Computed values

We ran HSE06 on the oxygen vacancy neighboring a titanium-on-hafnium substitution (V_O–Ti_Hf) in m-HfO2 (charge +1, spin 1/2, on the O site with 3 Hf at a mean 2.08 Å, about C1 symmetry, nucleus: O with 1 Ti at 2.12 Å and 3 Hf at 2.13 to 2.21 Å, 2.12 Å from the atom with the most spin) and found that its isotropic ¹⁷O HFCC is -4.25 MHz, its ¹⁷O dipolar hyperfine coupling T (A∥ = a_iso + 2T) is -2.71 MHz, its quadrupolar coupling constant χ of oxygen-17 is 0.52 MHz, its ηQ is 0.48, its site spin magnetisation (Voronoi-cell integration) is 0.016 electrons and its p-orbital spin population in the atom's PAW sphere is 0.005 electrons. When the reaction AlH(N(CH3)2)2* → Al(N(CH3)2)2* + H* on Al-terminated Al3Ta(110) is calculated with rev-vdW-DF2 (remark: this method puts whole depositions too far uphill), the reaction energy with each species adsorbed separately is 0.78 eV. When t-HfO2:Gd (P42/nmc) with 6.25% Gd on the cation sublattice and 1.56% charge-compensating V_O on the O sublattice (epitaxially strained to the (001) plane of the polar phase at +3% biaxial strain, in its own lowest-energy orientation, single Hf30Gd2O63 SQS) is calculated with r²SCAN+rVV10 (remark: this method missed its lab check; the tetragonal cell is distorted, and is tetragonal only on average), the mean static dielectric constant at fixed strain is 26.6, the static permittivity normal to the film at fixed strain, with its fourfold axis in the film's plane is 26.9, the ε_min^S (static, smallest principal value) is 17.4, the ε2^S (static, ε1^S ≤ ε2^S ≤ ε3^S, principal values) is 26.6 and the greatest principal value of the static relative permittivity tensor at zero strain change is 35.8. We ran r2SCAN on a carbon interstitial defect (C_i) in cassiterite (SnO2) (in the lowest-energy configuration along its migration path) (remark: a rival form or path lies close; not checked against measurements) and found that its minimum eigenvalue of the elastic dipole tensor P(q = +4), electron chemical potential at the VBM (positive for a defect that expands the host) is 2.3 eV, its intermediate principal value of the force dipole tensor (elastic dipole, positive for dilation of the crystal) in the +4 charge state, EF at the valence band top is 3.2 eV and its largest principal value of the elastic dipole tensor in charge state +4 with the Fermi level at the VBM (positive for lattice expansion) is 22.6 eV. We ran transition-state theory on rev-vdW-DF2//r²SCAN+rVV10 on MoCl5 adsorbed on a full inhibitor layer of ethanethiol (bound by EtSH + OH* → C2H5S* + H2O; 4.5 per nm²) on non-crystalline Al2O3 with 7.2 surface OH groups per square nanometer (1.11 nm² surface unit cell) (remark: not checked against measurements; one patch of a glass that a learned potential made; the slab has a lower form; with estimated vibrations) and found that its Arrhenius parameter Ea of molecular desorption at 400 °C is 0.94 eV, its log10 of the molecular desorption rate constant in s⁻¹ at 250 °C is 10.3 and its log10 of the molecular desorption rate constant in s⁻¹ at 400 °C is 12.4. We ran PBEsol on the band of the rock of CH3 bonded to N (mixed with the antisymmetric N-C stretch of CH3 bonded to N; the 2nd highest in wavenumber of 3 such; 10 modes per cell) at the reacting site after the step N-H* + Hf(NMe2)4 → N-Hf(NMe2)3* + HNMe2 on β-Si3N4(0001) (NH2: 6.0 nm⁻², NH: 6.0 nm⁻²) (1.5 nm² supercell) (remark: not checked against measurements; the product may have lower forms) and found that its per-cell infrared absorption intensity for light polarized normal to the surface is 6.5 km/mol. When H3PO4-induced splitting of Si(OSiH3)F2-OSiH3 (SiO2 model cluster) at its Si–O bond with H3O⁺ as co-reactant under aqueous conditions (associative reaction path, 1 M etchant as a preformed complex, 3 added explicit waters) is calculated with r²SCAN-D4/SMD//B3LYP-D4 (remark: this method missed its lab check), the Gibbs free energy barrier at 25 °C (largest rise from the reactants or any preceding minimum) is 60.7 kJ mol⁻¹ and the log10 of the Eyring rate constant per bond (s⁻¹) at 25 °C and 1 M preassociated etchant is 2.2. When the reaction SiMe3(OMe) → C4H11OSi* + H* (by C-H scission, with the H going to the surface's N; SiMe3(OMe) = methoxytrimethylsilane) on TiN (100), bare (1.16 nm² surface unit cell, gas-phase pressure of 10 Pa) is calculated with transition-state theory on rev-vdW-DF2//r²SCAN+rVV10 (remark: this method missed its lab check on sticking probabilities; with estimated vibrations), the log10 k_fwd (k_fwd in s⁻¹, adsorbed reactant) at 250 °C is 4.1.